[harmonic transition-state theory on rev-vdW-DF2] the reaction OBO* → BO* + O* on Mo(321) (remark: this method missed its lab check on barriers): decadic logarithm of the forward rate coefficient in s⁻¹ at 200 °C = 4.7, decadic logarithm of the forward rate coefficient in s⁻¹ at 300 °C = 6.2, decadic logarithm of the forward rate coefficient in s⁻¹ at 400 °C = 7.3, log₁₀(k_−1/s⁻¹), reverse step, per site with θ = 1 for each reacting adsorbate, T = 300 °C = 4.4
[harmonic transition-state theory on optB88-vdW//rev-vdW-DF2] RhCl(CO)2 + H → Rh(CO)2 + HCl reaction with all species adsorbed on Rh(111) (remark: the same calculation in rev-vdW-DF2 missed its lab check on barriers; no saddle, and the path may rise further): common logarithm of the rate constant of the forward reaction in s⁻¹ per site, at 200 °C and unit coverages = -1.6, common logarithm of the rate constant of the forward reaction in s⁻¹ per site, at 300 °C and unit coverages = 1.5, common logarithm of the rate constant of the forward reaction in s⁻¹ per site, at 400 °C and unit coverages = 3.6, log₁₀(k_−1/s⁻¹), reverse step, per site with θ = 1 for each reacting adsorbate, T = 300 °C = 11.4
[harmonic transition-state theory on rev-vdW-DF2] the reaction Ni(CH2CHCH2)(Cp)* → Ni(CH2CHCH2)* + (Cp)* on Ni/Si-terminated NiSi(111) (remark: this method missed its lab check on barriers; DFT didn't follow the whole path): decadic logarithm of the forward rate coefficient in s⁻¹ at 200 °C = 9.3, decadic logarithm of the forward rate coefficient in s⁻¹ at 300 °C = 10.0, decadic logarithm of the forward rate coefficient in s⁻¹ at 400 °C = 10.4, log₁₀(k_−1/s⁻¹), reverse step, per site with θ = 1 for each reacting adsorbate, T = 300 °C = -9.7, log10 of the reactive uptake coefficient per gas-surface collision at T = 300 °C = 0.0
[harmonic transition-state theory on r2SCAN+rVV10//rev-vdW-DF2] decomposition of surface-bound CH2C(C)OH to surface-bound CHC(C)OH and hydrogen adatom on Ir(211) (remark: the same calculation in rev-vdW-DF2 missed its lab check on barriers): decadic logarithm of the forward rate coefficient in s⁻¹ at 200 °C = 13.0, decadic logarithm of the forward rate coefficient in s⁻¹ at 300 °C = 13.1, decadic logarithm of the forward rate coefficient in s⁻¹ at 400 °C = 13.1, log₁₀(k_−1/s⁻¹), reverse step, per site with θ = 1 for each reacting adsorbate, T = 300 °C = 4.4
[harmonic transition-state theory on rev-vdW-DF2] Co(NO)(ads) → Co(ads) + NO(ads) on CoSi(100) with mixed Co/Si termination (remark: this method missed its lab check on barriers; an earlier saddle may be higher): decadic logarithm of the forward rate coefficient in s⁻¹ at 200 °C = 4.9, decadic logarithm of the forward rate coefficient in s⁻¹ at 300 °C = 6.3, decadic logarithm of the forward rate coefficient in s⁻¹ at 400 °C = 7.2, log₁₀(k_−1/s⁻¹), reverse step, per site with θ = 1 for each reacting adsorbate, T = 300 °C = 10.5
[harmonic transition-state theory on optB88-vdW//rev-vdW-DF2] reaction Co(Cp)* + H* → Co* + CpH* on Co(0001) (remark: the same calculation in rev-vdW-DF2 missed its lab check on barriers; only an estimate, as no saddle converged): common logarithm of the rate constant of the forward reaction in s⁻¹ per site, at 200 °C and unit coverages = -2.4, common logarithm of the rate constant of the forward reaction in s⁻¹ per site, at 300 °C and unit coverages = 0.1, common logarithm of the rate constant of the forward reaction in s⁻¹ per site, at 400 °C and unit coverages = 1.9, log₁₀(k_−1/s⁻¹), reverse step, per site with θ = 1 for each reacting adsorbate, T = 300 °C = 8.1
[harmonic transition-state theory on r2SCAN+rVV10//rev-vdW-DF2] hydrogen transfer from CH2CCHC(CH2)O* to the Sc/Si-terminated ScSi(010) surface (c < a < b axis convention) to give CH2C(O)CHCCH* and H* (remark: the same calculation in rev-vdW-DF2 missed its lab check on barriers): decadic logarithm of the forward rate coefficient in s⁻¹ at 200 °C = 1.1, decadic logarithm of the forward rate coefficient in s⁻¹ at 300 °C = 3.1, decadic logarithm of the forward rate coefficient in s⁻¹ at 400 °C = 4.5, log₁₀(k_−1/s⁻¹), reverse step, per site with θ = 1 for each reacting adsorbate, T = 300 °C = 3.0
[harmonic transition-state theory on optB88-vdW//rev-vdW-DF2] surface decomposition of MoOCl* to MoCl* + O* on the Si termination of tetragonal-phase MoSi2(112) (remark: the same calculation in rev-vdW-DF2 missed its lab check on barriers): decadic logarithm of the forward rate coefficient in s⁻¹ at 200 °C = 2.5, decadic logarithm of the forward rate coefficient in s⁻¹ at 300 °C = 4.3, decadic logarithm of the forward rate coefficient in s⁻¹ at 400 °C = 5.6, log₁₀(k_−1/s⁻¹), reverse step, per site with θ = 1 for each reacting adsorbate, T = 300 °C = 3.6
[harmonic transition-state theory on r2SCAN+rVV10//rev-vdW-DF2] the reaction CH3CH2CH2CH* → CH3CH2CH2C* + H* on Si-terminated HfSi(210) (axes b < c < a) (remark: the same calculation in rev-vdW-DF2 missed its lab check on barriers): decadic logarithm of the forward rate coefficient in s⁻¹ at 200 °C = 1.9, decadic logarithm of the forward rate coefficient in s⁻¹ at 300 °C = 3.9, decadic logarithm of the forward rate coefficient in s⁻¹ at 400 °C = 5.3, log₁₀(k_−1/s⁻¹), reverse step, per site with θ = 1 for each reacting adsorbate, T = 300 °C = 6.5
[harmonic transition-state theory on r2SCAN+rVV10//rev-vdW-DF2] surface dissociation step CH3CHO* + * → CH3CO* + H* on Al/Rh-terminated RhAl(110) (remark: the same calculation in rev-vdW-DF2 missed its lab check on barriers): decadic logarithm of the forward rate coefficient in s⁻¹ at 200 °C = 10.2, decadic logarithm of the forward rate coefficient in s⁻¹ at 300 °C = 10.8, decadic logarithm of the forward rate coefficient in s⁻¹ at 400 °C = 11.2, log₁₀(k_−1/s⁻¹), reverse step, per site with θ = 1 for each reacting adsorbate, T = 300 °C = 4.0, log10 of the reactive uptake coefficient per gas-surface collision at T = 300 °C = 0.0
[harmonic transition-state theory on optB88-vdW//rev-vdW-DF2] cleavage of hydrogen from surface-bound PH2, with PH and H both staying adsorbed, on NiSi2(111) terminated by silicon (remark: the same calculation in rev-vdW-DF2 missed its lab check on barriers): decadic logarithm of the forward rate coefficient in s⁻¹ at 200 °C = 3.5, decadic logarithm of the forward rate coefficient in s⁻¹ at 300 °C = 5.0, decadic logarithm of the forward rate coefficient in s⁻¹ at 400 °C = 6.1, log₁₀(k_−1/s⁻¹), reverse step, per site with θ = 1 for each reacting adsorbate, T = 300 °C = 4.5
[harmonic transition-state theory on rev-vdW-DF2] elementary step *ZnCl + *H → *Zn + *HCl over Cu(111) (remark: this method missed its lab check on barriers): common logarithm of the rate constant of the forward reaction in s⁻¹ per site, at 200 °C and unit coverages = -1.0, common logarithm of the rate constant of the forward reaction in s⁻¹ per site, at 300 °C and unit coverages = 1.6, common logarithm of the rate constant of the forward reaction in s⁻¹ per site, at 400 °C and unit coverages = 3.4, log₁₀(k_−1/s⁻¹), reverse step, per site with θ = 1 for each reacting adsorbate, T = 300 °C = 11.1
[harmonic transition-state theory on r2SCAN+rVV10//rev-vdW-DF2] surface reaction chain-C6(ads) → 2 CCC(ads) on the Si-terminated (10-12) surface of TaSi2, chain-C6: a chain of bare carbon atoms (remark: the same calculation in rev-vdW-DF2 missed its lab check on barriers; the surface itself rearranges; a much lower path may exist): decadic logarithm of the forward rate coefficient in s⁻¹ at 200 °C = -2.3, decadic logarithm of the forward rate coefficient in s⁻¹ at 300 °C = 0.6, decadic logarithm of the forward rate coefficient in s⁻¹ at 400 °C = 2.7, log₁₀(k_−1/s⁻¹), reverse step, per site with θ = 1 for each reacting adsorbate, T = 300 °C = -4.5
[harmonic transition-state theory on RPBE//rev-vdW-DF2] decomposition of surface-bound BBB to surface-bound B2 and boron adatom on Ru(10-15): decadic logarithm of the forward rate coefficient in s⁻¹ at 200 °C = 4.3, decadic logarithm of the forward rate coefficient in s⁻¹ at 300 °C = 5.8, decadic logarithm of the forward rate coefficient in s⁻¹ at 400 °C = 6.8, log₁₀(k_−1/s⁻¹), reverse step, per site with θ = 1 for each reacting adsorbate, T = 300 °C = 8.9
[harmonic transition-state theory on RPBE//rev-vdW-DF2] the reaction RuCl(CO)3* → RuCl(CO)2* + CO* on Ru/Si-terminated CsCl-type RuSi(110) (remark: the saddle has no imaginary mode on a rigid slab): decadic logarithm of the forward rate coefficient in s⁻¹ at 200 °C = 11.4, decadic logarithm of the forward rate coefficient in s⁻¹ at 300 °C = 11.7, decadic logarithm of the forward rate coefficient in s⁻¹ at 400 °C = 11.9, log₁₀(k_−1/s⁻¹), reverse step, per site with θ = 1 for each reacting adsorbate, T = 300 °C = 5.7
[harmonic transition-state theory on RPBE//rev-vdW-DF2] reaction Al(C2H5)(Cp)* → Al(Cp)* + C2H5* on Al-terminated Al3Ti(110) (remark: the saddle has no imaginary mode on a rigid slab): decadic logarithm of the forward rate coefficient in s⁻¹ at 200 °C = 11.5, decadic logarithm of the forward rate coefficient in s⁻¹ at 300 °C = 11.6, decadic logarithm of the forward rate coefficient in s⁻¹ at 400 °C = 11.7, log₁₀(k_−1/s⁻¹), reverse step, per site with θ = 1 for each reacting adsorbate, T = 300 °C = 8.3
[harmonic transition-state theory on rev-vdW-DF2] the reaction Ta((CH3)3CN)(NH)* → Ta(NH)* + (CH3)3CN* on N-terminated ε-TaN(10-11) (remark: this method missed its lab check on barriers; the saddle has no imaginary mode on a rigid slab): decadic logarithm of the forward rate coefficient in s⁻¹ at 200 °C = -1.4, decadic logarithm of the forward rate coefficient in s⁻¹ at 300 °C = 1.0, decadic logarithm of the forward rate coefficient in s⁻¹ at 400 °C = 2.7, log₁₀(k_−1/s⁻¹), reverse step, per site with θ = 1 for each reacting adsorbate, T = 300 °C = 0.3
[harmonic transition-state theory on r2SCAN+rVV10//rev-vdW-DF2] reaction Ir(CH3C(O)CHC(CH2)O)(acac)2* → Ir(acac)2* + CH3C(O)CHC(CH2)O* on Si-terminated IrSi(011) (axes b < a < c), acac: acetylacetonate (remark: the same calculation in rev-vdW-DF2 missed its lab check on barriers; the barrier may be too low, as DFT didn't follow the whole path; DFT didn't follow the whole path): decadic logarithm of the forward rate coefficient in s⁻¹ at 200 °C = -0.9, decadic logarithm of the forward rate coefficient in s⁻¹ at 300 °C = 1.5, decadic logarithm of the forward rate coefficient in s⁻¹ at 400 °C = 3.1, log₁₀(k_−1/s⁻¹), reverse step, per site with θ = 1 for each reacting adsorbate, T = 300 °C = -21.4
[harmonic transition-state theory on rev-vdW-DF2] surface dissociation step CH3CH(CH3)NCHCH3* + * → CH3CH(CH3)NCCH3* + H* on Al/Ni-terminated NiAl(110) (remark: this method missed its lab check on barriers): decadic logarithm of the forward rate coefficient in s⁻¹ at 200 °C = 7.1, decadic logarithm of the forward rate coefficient in s⁻¹ at 300 °C = 7.9, decadic logarithm of the forward rate coefficient in s⁻¹ at 400 °C = 8.5, log₁₀(k_−1/s⁻¹), reverse step, per site with θ = 1 for each reacting adsorbate, T = 300 °C = 5.8, log10 of the reactive uptake coefficient per gas-surface collision at T = 300 °C = -1.3
[harmonic transition-state theory on RPBE//rev-vdW-DF2] the reaction Ti(NH)F* → Ti(HF)N* on N/Ti-terminated TiN(100) (remark: probably too high; no saddle, and the path may rise further; a reactant or product has no intact minimum): decadic logarithm of the forward rate coefficient in s⁻¹ at 200 °C = -13.0, decadic logarithm of the forward rate coefficient in s⁻¹ at 300 °C = -8.2, decadic logarithm of the forward rate coefficient in s⁻¹ at 400 °C = -4.8
[harmonic transition-state theory on rev-vdW-DF2] splitting of chemisorbed SiHF3 into adsorbed SiF3 and a hydrogen adatom on Si-terminated C54-type TiSi2(111) (remark: this method missed its lab check on barriers; a pose with a barely broken bond is lower; DFT didn't follow the whole path): decadic logarithm of the forward rate coefficient in s⁻¹ at 200 °C = 9.1, decadic logarithm of the forward rate coefficient in s⁻¹ at 300 °C = 9.4, decadic logarithm of the forward rate coefficient in s⁻¹ at 400 °C = 9.6
[harmonic transition-state theory on optB88-vdW//rev-vdW-DF2] the reaction Al(CH2CHCH2)I* → AlI* + CH2CHCH2* on Al/Co-terminated CoAl(110) (remark: the same calculation in rev-vdW-DF2 missed its lab check on barriers; an earlier saddle may be higher): decadic logarithm of the forward rate coefficient in s⁻¹ at 200 °C = 10.2, decadic logarithm of the forward rate coefficient in s⁻¹ at 300 °C = 10.8, decadic logarithm of the forward rate coefficient in s⁻¹ at 400 °C = 11.1, log₁₀(k_−1/s⁻¹), reverse step, per site with θ = 1 for each reacting adsorbate, T = 300 °C = 8.9
[harmonic transition-state theory on optB88-vdW//rev-vdW-DF2] SiH3* ⟶ SiH2* + H* at the Ni-terminated (100) facet of δ-phase Ni2Si (lattice constants b < a < c) (remark: the same calculation in rev-vdW-DF2 missed its lab check on barriers): decadic logarithm of the forward rate coefficient in s⁻¹ at 200 °C = 9.6, decadic logarithm of the forward rate coefficient in s⁻¹ at 300 °C = 10.3, decadic logarithm of the forward rate coefficient in s⁻¹ at 400 °C = 10.8, log₁₀(k_−1/s⁻¹), reverse step, per site with θ = 1 for each reacting adsorbate, T = 300 °C = 12.9
[harmonic transition-state theory on RPBE//rev-vdW-DF2] surface dissociation step AlBr2I* + * → AlBrI* + Br* on Al/Sc-terminated Al3Sc(111): decadic logarithm of the forward rate coefficient in s⁻¹ at 200 °C = 9.1, decadic logarithm of the forward rate coefficient in s⁻¹ at 300 °C = 9.7, decadic logarithm of the forward rate coefficient in s⁻¹ at 400 °C = 10.1, log₁₀(k_−1/s⁻¹), reverse step, per site with θ = 1 for each reacting adsorbate, T = 300 °C = 8.5, log10 of the reactive uptake coefficient per gas-surface collision at T = 300 °C = 0.0
[harmonic transition-state theory on optB88-vdW//rev-vdW-DF2] cleavage of fluorine from surface-bound SiF2I, with SiFI and F both staying adsorbed, on Mo3Si(110) terminated by silicon (remark: the same calculation in rev-vdW-DF2 missed its lab check on barriers): decadic logarithm of the forward rate coefficient in s⁻¹ at 200 °C = 3.8, decadic logarithm of the forward rate coefficient in s⁻¹ at 300 °C = 5.4, decadic logarithm of the forward rate coefficient in s⁻¹ at 400 °C = 6.5, log₁₀(k_−1/s⁻¹), reverse step, per site with θ = 1 for each reacting adsorbate, T = 300 °C = 9.1
[harmonic transition-state theory on RPBE//rev-vdW-DF2] CH3CHCH2N(CH3)CH3* → CH3N(CH3)CH2CHCH2* + H* on the Al-terminated θ-CuAl2(001) surface: decadic logarithm of the forward rate coefficient in s⁻¹ at 200 °C = -2.0, decadic logarithm of the forward rate coefficient in s⁻¹ at 300 °C = 0.6, decadic logarithm of the forward rate coefficient in s⁻¹ at 400 °C = 2.5, log₁₀(k_−1/s⁻¹), reverse step, per site with θ = 1 for each reacting adsorbate, T = 300 °C = 4.2
[harmonic transition-state theory on rev-vdW-DF2] the reaction AlHI2* → AlHI* + I* on Al/Ir-terminated IrAl(110) (remark: this method missed its lab check on barriers; a bond is so stretched that an adsorbate may be little more than its pieces; the barrier may be too low, as DFT didn't follow the whole path): decadic logarithm of the forward rate coefficient in s⁻¹ at 200 °C = 9.8, decadic logarithm of the forward rate coefficient in s⁻¹ at 300 °C = 10.2, decadic logarithm of the forward rate coefficient in s⁻¹ at 400 °C = 10.5, log₁₀(k_−1/s⁻¹), reverse step, per site with θ = 1 for each reacting adsorbate, T = 300 °C = 6.1
[harmonic transition-state theory on r2SCAN+rVV10//rev-vdW-DF2] the reaction CH3NH* → CH3N* + H* on Si-terminated tetragonal WSi2(112) (remark: the same calculation in rev-vdW-DF2 missed its lab check on barriers; the surface itself rearranges): decadic logarithm of the forward rate coefficient in s⁻¹ at 200 °C = -3.8, decadic logarithm of the forward rate coefficient in s⁻¹ at 300 °C = -1.0, decadic logarithm of the forward rate coefficient in s⁻¹ at 400 °C = 0.9, log₁₀(k_−1/s⁻¹), reverse step, per site with θ = 1 for each reacting adsorbate, T = 300 °C = -1.4
[harmonic transition-state theory on rev-vdW-DF2] the reaction CHNH2* → CNH2* + H* on Ni(111) (remark: this method missed its lab check on barriers): decadic logarithm of the forward rate coefficient in s⁻¹ at 200 °C = 13.0, decadic logarithm of the forward rate coefficient in s⁻¹ at 300 °C = 13.1, decadic logarithm of the forward rate coefficient in s⁻¹ at 400 °C = 13.1, log₁₀(k_−1/s⁻¹), reverse step, per site with θ = 1 for each reacting adsorbate, T = 300 °C = 5.0
[harmonic transition-state theory on RPBE//rev-vdW-DF2] reaction Al(N(CH3)2)(C2H5)* → Al(N(CH3)2)* + C2H5* on Al-terminated γ-TiAl(110): decadic logarithm of the forward rate coefficient in s⁻¹ at 200 °C = 5.7, decadic logarithm of the forward rate coefficient in s⁻¹ at 300 °C = 7.2, decadic logarithm of the forward rate coefficient in s⁻¹ at 400 °C = 8.2, log₁₀(k_−1/s⁻¹), reverse step, per site with θ = 1 for each reacting adsorbate, T = 300 °C = 13.1
[harmonic transition-state theory on rev-vdW-DF2] SiCl2CH3* → CH3* + SiCl2* reaction on silicon-terminated PtSi(011) (axes b < a < c) (remark: this method missed its lab check on barriers): decadic logarithm of the forward rate coefficient in s⁻¹ at 200 °C = -1.6, decadic logarithm of the forward rate coefficient in s⁻¹ at 300 °C = 0.9, decadic logarithm of the forward rate coefficient in s⁻¹ at 400 °C = 2.6, log₁₀(k_−1/s⁻¹), reverse step, per site with θ = 1 for each reacting adsorbate, T = 300 °C = -1.5